{"formula": "Cr3Hf2Ta3C8", "sg": "P2/m", "case": "+4.5% strain along the [001] axis, no transverse cell relaxation", "xc": "HISS", "calculated band gap [eV]": 0.0}